Calculated properties

Fe₅V₃ in R32, #155, lattice fixed to that of Mn₃Fe₅ by r²SCAN (remark: doubtful) → average nearest-neighbor distance 2.415 angstrom, average V-site bond length (14 nearest neighbors) 2.754 angstrom
Sn₄Se₅ in I4/m, #87, lattice fixed to that of Sn₄S₅ by GGA-PBEsol → average nearest-neighbor distance 2.757 angstrom, first-shell ⟨d⟩ at the Se site 2.802 angstrom
InZnPS in R3m, #160, lattice fixed to that of ZnGaPS by r²SCAN → average nearest-neighbor distance 2.301 angstrom, average In-site bond length (4 nearest neighbors) 2.404 angstrom
BiSbAlS₄Cl in Cm, #8, lattice fixed to that of BiSbAlS₄Br by r²SCAN+D3(BJ) → average nearest-neighbor distance 2.531 angstrom, average Cl-site bond length (14 nearest neighbors) 3.611 angstrom